Simulation summary

| Crystal | Space group | Functional | Remark | Electron effective mass [m_e] |
|---|---|---|---|---|
| Ga5C3N | P63mc | r²SCAN | doubtful | 0.15 |